First-principles data

Task: estimate the r2SCAN+rVV10 result for a Cl atom (in BCl; bonded to B) of the adsorbed product of the step O-H* + O-BCl2* → (O)2BCl* + HCl (earlier: BCl3 binds at O-H and loses Cl as HCl) on hydroxyl-terminated α-Al2O3(0001) at a bridging OH coverage of 15.3 nm⁻² (coverage 0.73 per nm²) (remark: the product may have lower forms).
Answer: bond length Cl-B 1.79 Å and height above the adsorbate-free surface's top heavy atom 2.5 Å